Calculated properties

ordered In₀.₅Al₀.₅P₀.₅As₀.₅ (#25), uniaxially strained by +0.75% along [001]; evGW0@r2SCAN; theoretical min. direct gap 1.728 eV